Calculated properties

HSE gives In3 N6 Sc2 Y1 (Imm2) (remark: doubtful: it includes the strain energy of another functional's geometry) an energy relative to the P4mm order with 40% unlike pairs of 0.160 meV/atom.